DFT results

At the HSE level, cubic LiIn5O8 (F-43m) shows a V/N of 13.1 Å³/atom.